rhombohedral indium aluminum oxide InAlO3 [R3c] was studied in SevenNet-l3i5 (machine-learned potential), where its atomic volume equals 11 Å3/atom. trigonal titanium oxide TiO2 [P3221] (-1.6% biaxial strain in the (0001) plane) was studied in PBE, where its length of lattice vector a equals 5.664 Å, its lattice parameter c equals 6.455 Å, its density equals 2.219 g cm⁻³, its average nearest-neighbor distance equals 1.818 Å, its smallest first-neighbour distance of titanium equals 1.818 Å and its longest Ti bond length in the first coordination shell equals 1.818 Å. Experiment gives unstrained TiO2 (phase not stated) a density of 4.25 g/cm³ (theoretical density). R-Nb2O5 (+0.5% uniaxial strain along [010]) was studied in PBE, where its total energy per atom referenced to zero strain equals 0.227 meV per atom and its applied uniaxial stress (σ > 0 for tension) equals 1.024 GPa. CuScF4 [R-3m] was studied in PBE, where its formation energy per atom equals -2.8 eV/atom. rhombohedral lithium tantalum niobium oxide Li2TaNbO6 [R-3] (-0.8% biaxial strain in the (0001) plane) was studied in SevenNet-l3i5 (machine-learned potential), where its atomic volume equals 11 Å3/atom. hexagonal Sn [P63/mmc] was studied in PBEsol, where its average nearest-neighbor distance equals 2.825 Å, its length of lattice vector a equals 4.618 Å, its lattice parameter c equals 15.10 Å and its average distance from the Sn site to its 4 nearest neighbors equals 2.829 Å. orthorhombic sodium scandium vanadium oxide NaScVO4 [Pmc21] was studied in r²SCAN, where its net magnetic moment μ equals 0.1 μB per atom. Within PBEsol, CrTaO4 [Cmmm] is found to have a maximum site-projected spin moment of 2.661 Bohr magnetons. GaAl2As2Sb [P3m1] was studied in PET-OMat-S (machine-learned potential), where its formation energy per atom equals -0.3 eV/atom. tetragonal intermetallic Mn3CoCu2Al6 [P4/mmm] was studied in LDA, where its net magnetic moment μ equals 0.5 μB per atom. hexagonal intermetallic Nb2GaCo3 [P63/mmc] was studied in PBEsol, where its atomic volume equals 13 Å3/atom. Within PET-OMat-S (machine-learned potential), orthorhombic TaNb3As2Bi2 [Pmm2] (remark: without LO-TO splitting) is found to have a highest-frequency Γ mode without LO–TO splitting of 242 cm-1. Within PBE, hexagonal intermetallic BaHfNi4Al6 [P6/mmm] (remark: doubtful: it includes the strain energy of another functional's geometry) is found to have a formation energy per atom of -0.4 eV/atom. Within SevenNet-0 (machine-learned potential), monoclinic SnSiGe2 [Pm] is found to have an atomic volume of 26 Å3/atom. RbPbIClBr [Pmmm] was studied in PBEsol, where its density equals 4.289 g cm⁻³, its average nearest-neighbor distance equals 3.146 Å, its length of lattice vector a equals 5.583 Å, its unit cell dimension b equals 5.883 Å, its lattice parameter c equals 6.304 Å and its average distance from the Rb site to its 12 nearest neighbors equals 4.193 Å. trigonal tungsten molybdenum nitride WMoN2 [P3m1] was studied in PET-MAD-S 1.6 (machine-learned potential), where its atomic volume equals 12 Å3/atom. orthorhombic tantalum tungsten arsenide TaWAs2 [Pmm2] was studied in optB88-vdW, where its atomic volume equals 17 Å3/atom. Within AM05, tetragonal vanadium sulfide VS2 [P42/mnm] (remark: doubtful: it includes the strain energy of another functional's geometry) is found to have a formation energy per atom of -0.8 eV/atom. Within PBEsol, a sheet of CuCl2 is found to have a net magnetic moment μ of 0.0 μB per atom. orthorhombic lithium lanthanum cadmium phosphide LiLaCdP2 [Pmmm] was studied in AM05, where its bulk modulus B_0 equals 70 GPa. Within PBE+D3(BJ), trigonal TaNBr [P-3m1] is found to have an atomic volume of 17 Å3/atom. Within PBE, monoclinic hafnium tantalum niobium carbide Hf3Ta2NbC6 [C2/m] (+2% biaxial strain in the (001) plane, other dimensions held) is found to have a calculated band-gap energy of 0.0 eV. SnGe [F-43m] (+2.25% shear strain between [110] and [001]) was studied in LAK, where its density of electronic states g(E) within roughly 0.2 eV on either side of the Fermi level equals 0.009 states/eV per atom. Within PBE, HfZrSn2S8 [C2/m] (-0.5% uniaxial strain along [010]) is found to have an atomic volume of 24 Å3/atom.